formula, symmetry, theory, remark, formation energy from the elements [eV atom⁻¹]
Ni2PdPt, Pmmm, MACE-MPA-0 (machine-learned potential), -, -0.04
ordered Na0.5Li0.5Ta0.5Nb0.5O3, R3, LDA, doubtful: it includes the strain energy of another functional's geometry, -2.91
MoSeTe, P63mc, PBE, doubtful: it includes the strain energy of another functional's geometry, -0.46
Al3NiPt, P3m1, LDA, doubtful: it includes the strain energy of another functional's geometry, -0.82